Computed values

Sn3Ge3N8 [P-6]; PET-OMAD-S+D3(BJ) (machine-learned potential); lowest ω_opt(Γ) (< 0 if imaginary): -133.4 1/cm
MgCd₂SSe₂ [#44]; LDA (remark: doubtful); lowest ω_opt(Γ) (< 0 if imaginary): 43.60 1/cm
TiRu2Cu [P4/mmm]; PET-MAD-S 1.6 (machine-learned potential); lowest ω_opt(Γ) (< 0 if imaginary): 121.7 1/cm
Li₄OS [#215]; PBEsol; lowest ω_opt(Γ) (< 0 if imaginary): 16.55 1/cm